{"compound": "amorphous InGaZnO4 of low density (5.53 g/cm³)", "system": "In atom (neighbours O at 2.04, 2.05, 2.06, 2.15 and 2.62 Å; nearest metal In at 3.15 Å; 2.63 Å from the defect) at interstitial H (charge +1; as a hydroxyl; nearest metals Zn at 2.3 Å, Ga at 2.5 Å, In at 2.6 Å, Zn at 2.8 Å and In at 2.9 Å)", "method": "LAK on r²SCAN geometries", "remark": "such values missed their lab check, which had only other elements; a learned potential made the glass; the sign means little, as η is near 1", "¹¹⁵In nuclear quadrupole coupling constant (C_Q) [MHz]": 257, "quadrupolar asymmetry": 0.91}